DFT results

4H-silicon carbide (P6_3mc, No. 186), Cl_C-O_i complex, 4H polytype, charge -1, Cs symmetry | PBEsol at r2SCAN's lattice (remark: further local modes may be missing) | mean distance from O to 2 Si neighbours (for the defect's O) 1.709 Å
β-silicon nitride, O_N-Va_N complex, charge -1, Cs symmetry | RPBE at r2SCAN's lattice | mean distance from O to 2 Si neighbours (for the defect's O) 1.661 Å